Computed values

* Nb2YLaO8 in I-4, cell parameters taken from LaScNb2O8: AM05 theoretical lowest direct bandgap 3.905 eV
* vacancy-ordered double perovskite TiCs2Cl6: PBE theoretical lowest direct bandgap 2.250 eV
* elpasolite InNaCs2F6: LDA theoretical lowest direct bandgap 5.514 eV
* Al4PAs3 in Amm2: GW (G0W0 from PBEsol) theoretical lowest direct bandgap 1.993 eV